According to optB88-vdW//rev-vdW-DF2, the reaction ZrCp2Cl2* + H* → ZrCp2Cl* + HCl* on Si-terminated ZrSi2(021) (axes c < a < b) (remark: the same calculation in rev-vdW-DF2 missed its lab check; a lower path, on which other bonds change too, may exist; the barrier may be far too high, as the path may not begin at the reactant's lowest pose) has an energy barrier measured from the isolated adsorbed reactants of 1.94 eV. According to optB88-vdW//rev-vdW-DF2, the reaction Ru(EtCp)2* + H* → Ru(EtCp)* + EtCpH* on Al-terminated RuAl(100) precovered with 13.6 H per nm² (1.61 nm² cell, EtCpH: 1-ethylcyclopentadiene) (remark: the same calculation in rev-vdW-DF2 missed its lab check on clean surfaces' barriers; only an estimate, as no saddle converged) has an energy barrier measured from the isolated adsorbed reactants of 1.70 eV. According to rev-vdW-DF2, AlI3* + CuI* -> AlI4* + Cu* on Al/Cu-terminated θ CuAl2 (101) (remark: this method missed its lab check; further bonds break past the saddle; the top lies below the separated reactants or products) has an energy barrier measured from the isolated adsorbed reactants of 0.45 eV. According to optB88-vdW//rev-vdW-DF2, the reaction SiI* + H* → HI* + Si* on Si-terminated TaSi2(10-12) precovered with 7.9 Si per nm² (1.53 nm² cell) (remark: the same calculation in rev-vdW-DF2 missed its lab check on clean surfaces' barriers; the surface itself rearranges; the top lies below the separated reactants or products) has an energy barrier measured from the isolated adsorbed reactants of 1.04 eV. According to r2SCAN+rVV10//rev-vdW-DF2, the surface step CH2CHCH(CH2)O* + O* → CH2CCH(CH2)O* + OH* on the (100) face of iridium (remark: the same calculation in rev-vdW-DF2 missed its lab check) has an energy barrier measured from the isolated adsorbed reactants of 1.21 eV. At the rev-vdW-DF2 level, the reaction Ru(CH2CHCHCH2)(PhEt)* + O* → Ru(CH2CHCHCH2)* + cyclo[C(CH2CH3)(O)CHCHCHCHCH]* on Ru(0001) precovered with 7.5 O per nm² (1.59 nm² cell, PhEt: ethylbenzene) (remark: this method missed its lab check on clean surfaces' barriers; an adsorbate's ring lies on the surface, and has nearly left its metal; an adsorbed state may be short-lived; the barrier may be far too high, as the path may not begin at the reactant's lowest pose; the barrier may be too low, as DFT didn't follow the whole path; DFT didn't follow the whole path) shows an energy barrier measured from the isolated adsorbed reactants of 1.56 eV. At the rev-vdW-DF2 level, the reaction WOCl4* + Si* → WOCl3* + SiCl* on Si-terminated tetragonal WSi2(112) precovered with 12.1 O per nm² (1.24 nm² cell) (remark: this method missed its lab check on clean surfaces' barriers; the surface itself rearranges; it may split as it lands; the layer rearranges into a higher form than its reference, and a lower one may exist; the barrier may be far too high, as the path may not begin at the reactant's lowest pose; may include a further rebuilding of the surface; a lower path may have been missed) shows an energy barrier measured from the isolated adsorbed reactants of 4.96 eV.